First-principles data

Ni in Fm-3m, (001) surface, 21.1 Å film
functional: DFT-LDA
net moment: 0.6 μB/atom